When the (010) surface of cotunnite-type MnF2 (space group Pnma) (10.5 Å film) is calculated with N12 (remark: not the ground state; doubtful: it includes the strain energy of another functional's geometry), the surface energy γ is 0.10 J/m2.
When the (010) surface of CsGaCl3 (space group P-1) (13.3 Å film) is calculated with r2SCAN-L (remark: doubtful: it includes the strain energy of another functional's geometry), the surface energy γ is 0.13 J/m2.
When the (001) surface of HT-TiPtGe (space group Pnma) (15.0 Å film) is calculated with HSE (remark: doubtful: it includes the strain energy of another functional's geometry), the surface energy γ is 2.21 J/m2.
We ran vdW-DF3-opt2 on the Li2Nb2Se3S (11-20) surface (space group No. 156) (t_film = 8.6 Å) (remark: doubtful: it includes the strain energy of another functional's geometry) and found that its surface energy γ is 1.46 J/m2.
We ran vdW-DF2 on the CuZnOS (11-20) surface (space group No. 156) (t_film = 6.6 Å) (remark: doubtful: it includes the strain energy of another functional's geometry) and found that its surface energy γ is 0.45 J/m2.
When the VNiGa (11-20) surface (space group No. 194) (t_film = 4.1 Å) is calculated with HSEsol+SOC (remark: doubtful: it includes the strain energy of another functional's geometry), the surface energy γ is 2.02 J/m2.
When the Zr4GaSnC2 (11-20) surface (space group No. 187) (t_film = 6.6 Å) is calculated with LDA (remark: doubtful: it includes the strain energy of another functional's geometry), the surface energy γ is 2.19 J/m2.
When the Zn2ZrF8 (001) surface (space group No. 12) (t_film = 4.3 Å) is calculated with HSE, the surface energy γ is 0.16 J/m2.
We ran r2SCAN+rVV10 on the TaRh (100) surface (space group No. 51) (t_film = 20.4 Å) (remark: doubtful: it includes the strain energy of another functional's geometry) and found that its surface energy γ is 2.67 J/m2.
When V (bcc, Im-3m) is measured, the mean surface energy is 2.5 J/m². We ran AM05 on the V (111) surface (space group No. 227) (t_film = 9.9 Å) (remark: doubtful: it includes the strain energy of another functional's geometry) and found that its surface energy γ is 3.19 J/m2.
When the Mg2Cr2O7 (110) surface (space group No. 12) (t_film = 9.9 Å) is calculated with PET-OMat-S (machine-learned potential), the surface energy γ is 0.31 J/m2.
We ran r2SCAN+D3(BJ)-ATM on the Ga3N2P (11-20) surface (space group No. 156) (t_film = 8.5 Å) and found that its surface energy γ is 0.87 J/m2.
We ran GGA-PBEsol on the (100) surface of BaGa (space group I4/mmm) (7.3 Å film) and found that its surface energy γ is 0.65 J/m2.
When the Y2ZrP3 (100) surface (space group No. 139) (t_film = 3.9 Å) is calculated with r2SCAN+SOC (remark: doubtful: it includes the strain energy of another functional's geometry), the surface energy γ is 1.38 J/m2.
When the HfNbCN (11-20) surface (space group No. 156) (t_film = 4.7 Å) is calculated with r²SCAN, the surface energy γ is 3.04 J/m2.
When the FrCuAs (010) surface (space group No. 12) (t_film = 4.1 Å) is calculated with PET-MAD-S 1.6 (machine-learned potential), the surface energy γ is 0.62 J/m2.
We ran vdW-DF3-opt1 on the Ag2Zn2Sn (100) surface (space group No. 127) (t_film = 7.8 Å) (remark: doubtful: it includes the strain energy of another functional's geometry) and found that its surface energy γ is 0.80 J/m2.
We ran PET-OMat-S (machine-learned potential) on the (101) surface of MgSc4Ag (space group P4/mmm) (12.6 Å film) and found that its surface energy γ is 1.16 J/m2.
When the YAuBi2 (100) surface (space group No. 129) (t_film = 9.2 Å) is calculated with PET-OMat-S (machine-learned potential), the surface energy γ is 0.54 J/m2.
We ran HSE on the LaAgInGa (110) surface (space group No. 216) (t_film = 10.0 Å) (remark: doubtful: it includes the strain energy of another functional's geometry) and found that its surface energy γ is 0.72 J/m2.
We ran vdW-DF3-opt2 on the BaAu2Sn2 (100) surface (space group No. 129) (t_film = 9.5 Å) (remark: doubtful: it includes the strain energy of another functional's geometry) and found that its surface energy γ is 0.75 J/m2.
When the Nb3Mo2Ru (010) surface (space group No. 65) (t_film = 20.2 Å) is calculated with GAM (remark: doubtful: it includes the strain energy of another functional's geometry), the surface energy γ is 2.95 J/m2.
We ran HISS on the (100) surface of BaS3 (space group Aea2) (10.3 Å film) (remark: doubtful: it includes the strain energy of another functional's geometry) and found that its surface energy γ is 0.27 J/m2.
When the ordered Hg0.75Zn0.25S (010) surface (space group No. 8) (t_film = 10.1 Å) is calculated with r²SCAN, the surface energy γ is 0.28 J/m2.